First-principles data

| crystal | system | method | remark | E(+1/-1) − EV, with EV of SnO [eV] |
|---|---|---|---|---|
| regular Sn-Al bond with added H near the interface of amorphous Al2O3 on SnO(001) | 0.7 Å into the SnO from interface 1 | HSE06+D3(BJ) | one site in one model; one charge is only metastable; the passivant doesn't stay bonded at the defect; the defect moves or rebonds away from this site; this method missed its lab check | 0.57 |